Simulation summary

| crystal | case | theory | remark | result |
|---|---|---|---|---|
| the reaction SiHF2* → SiHF* + F* on Ru(0001) | - | harmonic transition-state theory on r2SCAN+rVV10//rev-vdW-DF2 | the same calculation in rev-vdW-DF2 missed its lab check on barriers; a bond is so stretched that an adsorbate may be little more than its pieces; further bonds break past the saddle | log10 of the reverse rate constant in s⁻¹ at 300 °C, per site at unit coverages 9.9 |
| reaction Mo((CH3)3CN)2(N(CH3)2)* → Mo((CH3)3CN)2* + N(CH3)2* on Mo(110) | - | harmonic transition-state theory on RPBE//rev-vdW-DF2 | a ligand is bound by another atom than usual | log10 of the reverse rate constant in s⁻¹ at 300 °C, per site at unit coverages 1.3 |
| the reaction chain-C6* → 2 CCC* on Al/Co-terminated CoAl(110) | chain-C6: a chain of bare carbon atoms | harmonic transition-state theory on r2SCAN+rVV10//rev-vdW-DF2 | the same calculation in rev-vdW-DF2 missed its lab check on barriers; the energy of spin polarization is rev-vdW-DF2's; the program warned about an electronic state; the slab's lower magnetic state isn't used | log10 of the reverse rate constant in s⁻¹ at 300 °C, per site at unit coverages -2.2 |
| WOCl4(a) + Si(a) → WOCl3(a) + SiCl(a) on tetragonal WSi2(112) (Si-terminated) | - | harmonic transition-state theory on RPBE//rev-vdW-DF2 | the surface itself rearranges; the saddle has no imaginary mode on a rigid slab; the barrier may be far too high, as the path may not begin at the reactant's lowest pose | log10 of the reverse rate constant in s⁻¹ at 300 °C, per site at unit coverages 3.6 |
| TaN(10-11) surface reaction Ta(NH2)Cl4* → Ta(NH2)Cl3* + Cl* (ε phase, N-terminated slab) | - | harmonic transition-state theory on RPBE//rev-vdW-DF2 | - | log10 of the reverse rate constant in s⁻¹ at 300 °C, per site at unit coverages -1.5 |
| H2O* + O* → 2 OH* on the Rh(111) surface | - | harmonic transition-state theory on RPBE//rev-vdW-DF2 | - | log10 of the reverse rate constant in s⁻¹ at 300 °C, per site at unit coverages 13.1 |
| the reaction MoCl5* + SiI3* → MoCl4* + SiClI3* on Si-terminated tetragonal MoSi2(112) | - | harmonic transition-state theory on rev-vdW-DF2 | this method missed its lab check on barriers; an adsorbate has partly split; close to its periodic image, so may depend on the cell's size; a much lower path may exist; only an estimate, as no saddle converged; further bonds break past the saddle | log10 of the reverse rate constant in s⁻¹ at 300 °C, per site at unit coverages -1.6 |
| NiSi(111) surface reaction SiI2N(C(CH3)(NCH(CH3)2))(CH(CH3)2) → iPr-amd + SiI2 (Ni/Si termination, all species adsorbed) | iPr-amd: N,N'-diisopropylacetamidinate | harmonic transition-state theory on RPBE//rev-vdW-DF2 | the surface itself rearranges; a bond is so stretched that an adsorbate may be little more than its pieces; close to its periodic image, so may depend on the cell's size; further bonds break past the saddle | log10 of the reverse rate constant in s⁻¹ at 300 °C, per site at unit coverages -1.8 |
| reaction Ir(cyclo[CH2CHCHCHCHCH])(MeCp)* → Ir(MeCp)* + cyclo[CH2CHCHCHCHCH]* on Ir(211) | - | harmonic transition-state theory on rev-vdW-DF2 | this method missed its lab check on barriers; an earlier saddle may be higher | log10 of the reverse rate constant in s⁻¹ at 300 °C, per site at unit coverages 6.3 |
| reaction TiF4* + Si* → TiF3* + SiF* on Si-terminated C49-TiSi2(021) (axes a < c < b) | - | harmonic transition-state theory on optB88-vdW//rev-vdW-DF2 | the same calculation in rev-vdW-DF2 missed its lab check on barriers; the surface itself rearranges; DFT didn't follow the whole path | log10 of the reverse rate constant in s⁻¹ at 300 °C, per site at unit coverages 2.5 |
| C2H6(a) → 2 CH3(a) over the Al/Rh-terminated RhAl(110) facet | - | harmonic transition-state theory on RPBE//rev-vdW-DF2 | - | log10 of the reverse rate constant in s⁻¹ at 300 °C, per site at unit coverages -2.5; log10 of the reaction probability per gas-surface collision at 300 °C -27.7 |
| reaction CoCl2* + SiCl3* → CoCl* + SiCl4* on the Co/Si-terminated CoSi(100) surface | - | harmonic transition-state theory on r2SCAN+rVV10//rev-vdW-DF2 | the same calculation in rev-vdW-DF2 missed its lab check on barriers; the energy of spin polarization is rev-vdW-DF2's; a lower minimum than the products' lies just after the saddle; the slab's lower magnetic state isn't used | log10 of the reverse rate constant in s⁻¹ at 300 °C, per site at unit coverages 13.1 |
| the reaction Al(CH3)2Cl* + TiI4* → Al(CH3)2ClI* + TiI3* on Al-terminated Al3Ti(110) | - | harmonic transition-state theory on r2SCAN+rVV10//rev-vdW-DF2 | the same calculation in rev-vdW-DF2 missed its lab check on barriers; close to its periodic image, so may depend on the cell's size; only an estimate, as no saddle converged | log10 of the reverse rate constant in s⁻¹ at 300 °C, per site at unit coverages 11.3 |
| the reaction C2H4* → CH2CH* + H* on Al/Sc-terminated Al3Sc(111) precovered with 13.8 N per nm² | 1.16 nm² cell | harmonic transition-state theory on RPBE//rev-vdW-DF2 | the surface itself rearranges; the layer rearranges into a higher form than its reference, and a lower one may exist; the layer rearranges into a lower form than its reference; the layer has a lower arrangement that the search missed; the barrier may be too high, as the path starts above the reactants' lowest state; counts from the reactant's rearranged layer; the top may be too high, as its layer is in a higher form than the reactant's; the layer is metastable | log10 of the reverse rate constant in s⁻¹ at 300 °C, per site at unit coverages -8.7 |
| AlH(CH3)2* → Al(CH3)2* + H* on Al-precovered Al/Ni-terminated NiAl(110) (12.8 Al/nm²) | 0.94 nm² cell | harmonic transition-state theory on r2SCAN+rVV10//rev-vdW-DF2 | the same calculation in rev-vdW-DF2 missed its lab check on clean surfaces' barriers; an adsorbed state may be short-lived; the surface itself rearranges | log10 of the reverse rate constant in s⁻¹ at 300 °C, per site at unit coverages 12.3 |
| the reaction AlH3Br* → AlH3* + Br* on Al-terminated γ-TiAl(110) | - | harmonic transition-state theory on rev-vdW-DF2 | this method missed its lab check on barriers | log10 of the reverse rate constant in s⁻¹ at 300 °C, per site at unit coverages 11.9 |